- cubic In2O3, Hf incorporated on the In sublattice adjacent to a native O interstitial, charge -1, on the In site with 6 O at 2.13 to 2.23 Å, atom: O with 1 Hf at 2.02 Å, 3 In at 2.14 to 2.38 Å and 4 O at 2.46 to 2.58 Å, part of the defect: HSE06 ΔSCF on r²SCAN geometries (remark: such values missed their lab check) binding-energy shift of the O 1s photoemission peak from its position in the defect-free material -1.47 eV
- bare monoclinic ZrO2(-111), F atom (bonded to C, and to Zr of the surface) of intact adsorbed hexafluoroacetylacetone (enol), coverage 0.75 per nm²: PBEsol ΔSCF on r²SCAN+rVV10 geometries (remark: its lab check passed, but had no case like this; at best metastable, as a reacted form is lower) F 1s core-electron binding energy (CEBE) from the adsorbate-free substrate's vacuum level on a scale anchored to one measured line 692.67 eV
- gas-phase electron-impact dissociative ionization e + CHClI → CHCl⁺ + I + 2e: B2GP-PLYP-D3(BJ)//ωB97X-D3(BJ) (remark: not checked against measurements) 0 K thermochemical limit for the reaction 11.43 eV
- gas-phase dissociation InMe2(NiPr2)⁺ → InMe2 + NiPr2⁺ (rearranged): ωB97M-V//ωB97X-D3(BJ) (remark: not checked against measurements) ΔE_diss(0 K) 1.16 eV